Simulation summary

1. ScPdAu4, (010) film, about 9 Å thick (on the ordered crystal's own axes), with Zn for the outermost Au: PBEsol mean density of states in a window of roughly ±0.2 eV centred on EF 0.532 states/eV per atom
2. monoclinic Ti4MoBi (C2/m), (0 1 0) facet, 6.8 Å thick layer: LDA mean density of states in a window of roughly ±0.2 eV centred on EF 1.285 states/eV per atom
3. Fe2PdNi6, (001) film, about 7 Å thick (on the ordered crystal's own axes), with Co for the outermost Ni: LDA mean density of states in a window of roughly ±0.2 eV centred on EF 1.363 states/eV per atom, spin polarization near the Fermi level -73.12 %, maximum local spin moment 2.724 Bohr magnetons
4. trigonal ZrNb2CN2 (P-3m1), (10-10) facet, 5.5 Å thick layer: r²SCAN mean density of states in a window of roughly ±0.2 eV centred on EF 0.469 states/eV per atom
5. trigonal Co3AgCu2 (P3m1), (11-20) facet, 5.1 Å thick layer: r²SCAN mean density of states in a window of roughly ±0.2 eV centred on EF 0.570 states/eV per atom, spin polarization near the Fermi level -43.13 %, maximum local spin moment 2.118 Bohr magnetons
6. trigonal BaCuO2 (P3_121), (10-10) facet, 16.3 Å thick layer: OFR2 mean density of states in a window of roughly ±0.2 eV centred on EF 0.501 states/eV per atom
7. trigonal SrAu2AgZn2 (P-3m1), (11-20) facet, 8.9 Å thick layer: r2SCAN+D4 (remark: doubtful) mean density of states in a window of roughly ±0.2 eV centred on EF 0.434 states/eV per atom
8. orthorhombic BaNi2Si (Pmmn), (1 0 0) facet, 8.0 Å thick layer: PBEsol (remark: doubtful) mean density of states in a window of roughly ±0.2 eV centred on EF 0.617 states/eV per atom
9. LaIrZn (P-6m2), (11-20) surface, 8.6 Å film: r²SCAN mean density of states in a window of roughly ±0.2 eV centred on EF 0.444 states/eV per atom
10. cubic LaYAg2 (Fm-3m), (1 1 0) facet, 10.4 Å thick layer: r²SCAN mean density of states in a window of roughly ±0.2 eV centred on EF 0.952 states/eV per atom
11. HfAgCuIn, (110)-cut slab, approximately 14 Å thick: PBEsol mean density of states in a window of roughly ±0.2 eV centred on EF 0.436 states/eV per atom
12. cubic YGa3 (Pm-3m): r2SCAN+rVV10 mean density of states in a window of roughly ±0.2 eV centred on EF 0.384 states/eV per atom, avg. Fermi velocity vF 8.059 10⁵ m/s
13. orthorhombic V5Mn6Si (Cmmm), (0 1 0) facet, 12.0 Å thick layer: PBEsol (remark: doubtful) mean density of states in a window of roughly ±0.2 eV centred on EF 0.789 states/eV per atom, spin polarization near the Fermi level -7.48 %, maximum local spin moment 1.255 Bohr magnetons
14. monoclinic NbMoS4 (Cm), free-standing 2D crystal, 1 layer thick: LDA mean density of states in a window of roughly ±0.2 eV centred on EF 0.561 states/eV per atom
15. trigonal YbAl2Ge2 (P-3m1), (0001) facet, 13.5 Å thick layer: HSE06 (remark: doubtful) mean density of states in a window of roughly ±0.2 eV centred on EF 0.057 states/eV per atom
16. tetragonal NpAs2 (P4/nmm), (1 0 0) facet, 9.8 Å thick layer: HSE06 mean density of states in a window of roughly ±0.2 eV centred on EF 0.357 states/eV per atom, spin polarization near the Fermi level 24.57 %, maximum local spin moment 3.447 Bohr magnetons